DFT results

r²SCAN run on trigonal SrAgAu2Ga2 (space group P-3m1) finished: spectral width of the indefinite-permittivity range = 0.34 eV, average imaginary part of the interband relative permittivity (800–2500 nm) = 17
r²SCAN run on Zn7Ga12Al (space group R-3) finished: spectral width of the indefinite-permittivity range = 0.00 eV, average imaginary part of the interband relative permittivity (800–2500 nm) = 110
r²SCAN run on RhIn6Ge2 (space group P-62m) finished: spectral width of the indefinite-permittivity range = 0.00 eV, average imaginary part of the interband relative permittivity (800–2500 nm) = 66
r²SCAN run on orthorhombic LaPdAl2 (space group Cmcm) finished: spectral width of the indefinite-permittivity range = 0.00 eV, average imaginary part of the interband relative permittivity (800–2500 nm) = 32
r²SCAN run on monoclinic La3Rh4Al7 (space group C2/m) finished: spectral width of the indefinite-permittivity range = 0.00 eV, average imaginary part of the interband relative permittivity (800–2500 nm) = 45
r²SCAN run on trigonal ZnGa4Al7 (space group P-3m1) finished: spectral width of the indefinite-permittivity range = 0.00 eV, average imaginary part of the interband relative permittivity (800–2500 nm) = 79
r2SCAN+rVV10 run on trigonal Pd2GaTe3 (space group P-3m1) finished: spectral width of the indefinite-permittivity range = 0.00 eV, average imaginary part of the interband relative permittivity (800–2500 nm) = 57
r²SCAN run on SrNiIrAl5 (space group Imm2) finished: spectral width of the indefinite-permittivity range = 0.00 eV, average imaginary part of the interband relative permittivity (800–2500 nm) = 35
r²SCAN run on orthorhombic Sc2RhIrGa4 (space group Amm2) finished: spectral width of the indefinite-permittivity range = 0.00 eV, average imaginary part of the interband relative permittivity (800–2500 nm) = 29
r²SCAN run on tetragonal YAg2Al2 (space group I4/mmm) finished: spectral width of the indefinite-permittivity range = 0.00 eV, average imaginary part of the interband relative permittivity (800–2500 nm) = 22
r²SCAN run on AgCu2AlSe4 (space group I-42m) finished: spectral width of the indefinite-permittivity range = 0.00 eV, average imaginary part of the interband relative permittivity (800–2500 nm) = 13
r²SCAN run on LaAu2Al3 (space group P6/mmm) finished: spectral width of the indefinite-permittivity range = 0.00 eV, average imaginary part of the interband relative permittivity (800–2500 nm) = 33
r²SCAN run on orthorhombic Y3Ag3Al8 (space group Immm) finished: spectral width of the indefinite-permittivity range = 0.00 eV, average imaginary part of the interband relative permittivity (800–2500 nm) = 42
r²SCAN run on rhombohedral Ni3Ge2 (space group R-3m) finished: spectral width of the indefinite-permittivity range = 0.00 eV, average imaginary part of the interband relative permittivity (800–2500 nm) = 48
r²SCAN run on orthorhombic SmAuAl (space group Pnma) finished: spectral width of the indefinite-permittivity range = 0.00 eV, average imaginary part of the interband relative permittivity (800–2500 nm) = 34
r²SCAN run on Y4CPSe2 (space group P2/m) finished: spectral width of the indefinite-permittivity range = 0.01 eV, average imaginary part of the interband relative permittivity (800–2500 nm) = 1.1
r²SCAN run on Mg3RhPt2In3 (space group P-62m) finished: spectral width of the indefinite-permittivity range = 0.00 eV, average imaginary part of the interband relative permittivity (800–2500 nm) = 41
r²SCAN run on monoclinic Ca2LaPt2 (space group P21/m) finished: spectral width of the indefinite-permittivity range = 0.00 eV, average imaginary part of the interband relative permittivity (800–2500 nm) = 31
r²SCAN run on hexagonal Mg4NiIrIn2 (space group P-6m2) finished: spectral width of the indefinite-permittivity range = 0.00 eV, average imaginary part of the interband relative permittivity (800–2500 nm) = 23
r²SCAN run on tetragonal SrMg2PtIn (space group I4mm) finished: spectral width of the indefinite-permittivity range = 0.00 eV, average imaginary part of the interband relative permittivity (800–2500 nm) = 31
r²SCAN run on hexagonal ErMgPd (space group P-62m) finished: spectral width of the indefinite-permittivity range = 0.00 eV, average imaginary part of the interband relative permittivity (800–2500 nm) = 45
r²SCAN run on monoclinic ordered AgGa0.75Al0.25 (space group C2/m) finished: spectral width of the indefinite-permittivity range = 0.00 eV, average imaginary part of the interband relative permittivity (800–2500 nm) = 49
r²SCAN run on monoclinic Mg8Au2Sn (space group Cm) finished: spectral width of the indefinite-permittivity range = 0.00 eV, average imaginary part of the interband relative permittivity (800–2500 nm) = 47
r²SCAN run on tetragonal MgAg5In2 (space group I4/mmm) finished: spectral width of the indefinite-permittivity range = 0.00 eV, average imaginary part of the interband relative permittivity (800–2500 nm) = 28
r²SCAN run on monoclinic La7Pt5 (space group C2/m) finished: spectral width of the indefinite-permittivity range = 0.00 eV, average imaginary part of the interband relative permittivity (800–2500 nm) = 41
r²SCAN run on rhombohedral ZrAu4Al3 (space group R-3m) finished: spectral width of the indefinite-permittivity range = 0.00 eV, average imaginary part of the interband relative permittivity (800–2500 nm) = 46
r²SCAN run on rhombohedral NiAgZn2 (space group R-3m) finished: spectral width of the indefinite-permittivity range = 0.00 eV, average imaginary part of the interband relative permittivity (800–2500 nm) = 29
r2SCAN+rVV10 run on CuNb2Te4 (space group P3m1) finished: spectral width of the indefinite-permittivity range = 0.00 eV, average imaginary part of the interband relative permittivity (800–2500 nm) = 3.3
r²SCAN run on tetragonal SrPd2Al2 (space group P4/nmm) finished: spectral width of the indefinite-permittivity range = 0.00 eV, average imaginary part of the interband relative permittivity (800–2500 nm) = 44
r²SCAN run on monoclinic Rh2Zn (space group C2/m) finished: spectral width of the indefinite-permittivity range = 0.00 eV, average imaginary part of the interband relative permittivity (800–2500 nm) = 60
r²SCAN run on hexagonal BaSrNi4Si2 (space group P-6m2) finished: spectral width of the indefinite-permittivity range = 0.93 eV, average imaginary part of the interband relative permittivity (800–2500 nm) = 9.9
r²SCAN run on AgAuSn6 (space group R-3) finished: spectral width of the indefinite-permittivity range = 0.00 eV, average imaginary part of the interband relative permittivity (800–2500 nm) = 84